Task: estimate the PET-OMat-S (machine-learned potential) result for In4PAs3 (space group No. 121).
Answer: volume per atom 29 Å^3/atom

Q: What does PBE0@PBE give for WMo2S4Se2 (space group No. 156) (uniaxial ε_[1-100] = +2.25%, ε_⊥ = 0)?
A: The calculated VBM–CBM gap is 1.6 eV.